Calculated properties

With HSE06-D3(BJ) on r2SCAN+rVV10 geometries, we obtain for one Ar atom on free-standing pristine hexagonal bilayer SiO2 (in its physisorption well) a calculated Eg at Γ (84-atom periodic sheet) of 7.34 eV. Calculations on one He atom on free-standing monolayer 1H-WS2 with two S vacancies, one in each face and as close as they can be (at the top of the permeation barrier) with HSE06-D3(BJ) on r2SCAN+rVV10 geometries (remark: bonds of the sheet break open) yield a calculated Eg at Γ (79-atom periodic sheet) of 1.09 eV. Calculations on one O2 molecule on free-standing monolayer 1H-MoS2 with one S vacancy in the upper face (dissociated and chemisorbed) with HSE06-D3(BJ) on r2SCAN+rVV10 geometries (remark: bonds of the sheet break open; one such state, which may not be the lowest) yield a calculated Eg at Γ (80-atom periodic sheet) of 2.10 eV. With HSE06-D3(BJ) on r2SCAN+rVV10 geometries, we obtain for a pristine free-standing h-BN monolayer with one O atom on its surface (in the landing configuration) a calculated Eg at Γ (72-atom periodic sheet) of 4.94 eV. Calculations on a pristine free-standing hexagonal SiO2 bilayer with one Ne atom on it (at the top of the permeation barrier) with HSE06-D3(BJ) on r2SCAN+rVV10 geometries yield a calculated Eg at Γ (84-atom periodic sheet) of 7.36 eV. With HSE06-D3(BJ) on r2SCAN+rVV10 geometries, we obtain for free-standing pristine monolayer 1H-WSe2 (in a periodic sheet of 81 atoms) a calculated gap between the filled and empty levels at Γ of 2.03 eV. Calculations on an isolated S atom on free-standing pristine single-layer 1H-WS2 (in the landing configuration) with r2SCAN+rVV10 yield a calculated Eg at Γ (81-atom periodic sheet) of 1.89 eV. With HSE06-D3(BJ) on r2SCAN+rVV10 geometries, we obtain for an isolated P atom on suspended monolayer h-BN with one B monovacancy (at the top of the permeation barrier) a calculated Eg at Γ (71-atom periodic sheet) of 1.65 eV. Calculations on one Ne atom on free-standing monolayer h-BN with a six-atom hole (one ring) whose 6 rim atoms each carry one H (at the top of the permeation barrier) with HSE06-D3(BJ) on r2SCAN+rVV10 geometries yield a calculated Eg at Γ (72-atom periodic sheet) of 5.70 eV. With HSE06-D3(BJ) on r2SCAN+rVV10 geometries, we obtain for one He atom on free-standing monolayer 1H-MoS2 with two neighbouring S vacancies in the upper face (in its physisorption well on the upper side) a calculated Eg at Γ (79-atom periodic sheet) of 1.47 eV. With HSE06-D3(BJ) on r2SCAN+rVV10 geometries, we obtain for one molecule of NH3 on a suspended monolayer h-BN membrane lacking one nitrogen atom and the three atoms bonded to it (all 6 pore-rim atoms replaced by oxygen) (at the top of the permeation barrier) a calculated Eg at Γ (68-atom periodic sheet) of 4.21 eV. Calculations on an isolated Ne atom on free-standing pristine single-layer 1H-WSe2 (at the top of the permeation barrier) with HSE06-D3(BJ) on r2SCAN+rVV10 geometries yield a calculated Eg at Γ (81-atom periodic sheet) of 1.31 eV. With HSE06-D3(BJ) on r2SCAN+rVV10 geometries, we obtain for one Ne atom on free-standing monolayer 1H-MoS2 with one Mo vacancy (at the bottom of the physisorption potential well) a calculated Eg at Γ (80-atom periodic sheet) of 0.90 eV. With HSE06-D3(BJ) on r2SCAN+rVV10 geometries, we obtain for a pristine free-standing hexagonal SiO2 bilayer with one Xe atom on it (at the bottom of the physisorption potential well) a calculated Eg at Γ (84-atom periodic sheet) of 7.06 eV.